According to DD-PBE0 on HSE06 geometries, a complex of a substitutional Hf impurity at the Al site and a substitutional Zn impurity at the Al site in aluminum nitride (charge -1, spin 1/2, about Cs symmetry, nucleus: Al with 4 N at 1.87 to 1.91 Å, 3.26 Å from the atom with the most spin) (remark: the isotropic part lacks core polarization) has an a_iso(²⁷Al) of 36.5 MHz and a ²⁷Al dipolar hyperfine coupling b (A∥ = a_iso + 2b) of 1.85 MHz.